Compound, System, Method, Remark, Result
(Si2O)≡P in place of (Si2O)≡Si• near the HfSiO4/Si(001) interface, "0.7 Å inside the Si from interface 1, where its top (001) surface meets HfSiO4", r2SCAN meta-GGA, one site in one model; one charge is only metastable; the same calculation in HSE06 missed its lab check, "trap energy E_T − E_V for the 0/-1 transition, referenced to the Si valence band 1.33 eV; trap energy E_T − E_V for the 0/-2 transition, referenced to the Si valence band 1.12 eV; trap energy E_T − E_V for the -1/-2 transition, referenced to the Si valence band 0.91 eV"
near-interfacial B_Si defect with H incorporated in HfO2-on-Si(001), "3.1 Å inside the Si from interface 1, where its top (001) surface meets HfO2", TASK, one site in one model; one charge is only metastable; the passivant doesn't stay bonded at the defect; its depth differs with its charge; the same calculation in HSE06 missed its lab check, "trap energy E_T − E_V for the 0/-1 transition, referenced to the Si valence band 1.34 eV; trap energy E_T − E_V for the 0/-2 transition, referenced to the Si valence band 1.42 eV"
interstitial Si near the interface of SiO2 on Si(001) (model 3), "5.4 Å into Si, measured from interface 1, 4 Si bonds (q = +2), 4 Si bonds (q = -1)", HSE06 hybrid DFT, one site in one model; a metastable level; its depth differs with its charge; this method missed its lab check, "trap energy E_T − E_V for the +2/+1 transition, referenced to the Si valence band 0.59 eV; (+2/+1) charge transition level below the CBM of Si 0.54 eV; thermodynamic transition level ε(+2/+1) relative to the valence band maximum of amorphous SiO2 4.00 eV; energy from the +2/+1 transition level up to the amorphous SiO2 CBM 3.47 eV"
regular Si-Si bond with an added F atom near the Si4O5N2/Si(001) interface, "d_int = 0.1 Å (in a-Si4O5N2, from interface #2)", HSE06 hybrid DFT, one site in one model; its depth differs with its charge; this method missed its lab check, "trap energy E_T − E_V for the +1/0 transition, referenced to the Si valence band 0.42 eV"